Simulation summary

When an O atom (bonded to 1 Ga and 2 Zn; 3.26 Å from the defect) at an O vacancy holding one H (charge +1; as H on metal; the missing O was bonded to 2 Ga and 2 Zn; nearest metals Zn at 1.7 Å, Ga at 1.7 Å, Ga at 2.3 Å, Zn at 2.6 Å and Zn at 3.6 Å) in InGaZnO4 (amorphous) is calculated with LAK on r2SCAN geometries (remark: such values missed their lab check; a learned potential made the glass), the quadrupole coupling C_Q of ¹⁷O is 5.13 MHz.